Simulation summary

We ran HSE06-D3(BJ)//r2SCAN+rVV10 with a ωB97M-V cluster correction on the etch step (*NH)SiF3 + HCl(g) → *NH2 + SiClF3(g) (HCl breaking the last Si-N back bond) on (101)-oriented α-cristobalite SiO2 with 4.9 single surface silanol groups per square nanometer (in-plane cell area of 1.63 nm²) (remark: r2SCAN+rVV10 missed its lab check on barriers; a higher saddle may lie on the way; the reference surface relaxed to a lower form; the saddle covers only a later part of the step; the saddle covers only part of the step) and found that its energy barrier for the back reaction from the adsorbed product complex is 0.09 eV.